Simulation summary

HSE12 predicts that PbTiO3 (P21/m) has a conduction-band effective mass of 0.71 m_e. BEEF-vdW predicts that ordered Sb2Se2Te0.5S0.5 (C2/m) has a conduction-band effective mass of 0.17 m_e. HSEsol predicts that MgSe2SiTe2Tl2 (C2) has a conduction-band effective mass of 0.31 m_e. r2SCAN+D3(BJ) gives Bi5S9Sb (Cm) a conduction-band effective mass of 0.23 m_e. DFT (PBEsol) gives Ag2S6Sc2Sn (C2/m) a conduction-band effective mass of 0.52 m_e. r2SCAN meta-GGA predicts that S6TiZr2 (C2/m) (remark: doubtful) has a conduction-band effective mass of 0.76 m_e. HSE06 hybrid DFT predicts that PRuSb (Pmn21) has a conduction-band effective mass of 0.60 m_e. DFT (PBEsol) gives Cd4MgZn3S2Te6 (Cm) a conduction-band effective mass of 0.09 m_e.